Computed values

dried non-crystalline SiO₂ featuring exposed, strained Si sites and free OH groups at an areal density of 1.4 nm⁻², reaction Ge2H6 → Ge2H5* + H* (with the H going to the surface's O, opening one of the surface's Si-O bonds), 1.45 nm² surface unit cell; HSE06-D3(BJ)//r2SCAN+rVV10 (remark: not checked against measurements; one patch of a glass that a learned potential made; the slab has a lower form); reaction energy from the separated reactants to the adsorbed products -1.50 eV
low-density amorphous InGaZnO₄ (5.24 g/cm³) with one O atom replaced by Cl, on a threefold O site with Ga (1.84, 1.84 Å) and Zn (2.04 Å) neighbors in the defect-free host, Fermi energy at the conduction band edge, with respect to ½Cl₂ and ½O₂; r2SCAN (remark: a learned potential made the glass; not checked against measurements; one site in one model); formation energy of the defect in the +1 charge state 1.64 eV